{"compound": "gallium(III) selenate (Ga₂(SeO₄)₃)", "space_group": "R3̄", "method": "DFT (r2SCAN)", "average Bader charge of Ga [e]": 2.14, "average Bader charge of Se [e]": 3.07, "average Bader charge of O [e]": -1.12}
{"compound": "Mg₅Rh₄Zn", "space_group": "P4/mmm", "method": "DFT (r2SCAN)", "average Bader charge of Mg [e]": 1.58, "average Bader charge of Rh [e]": -1.70, "average Bader charge of Zn [e]": -1.09}